First-principles data

TaMoC [C2/m] was studied in r²SCAN, where its volume equals 13.1 Å³ per atom.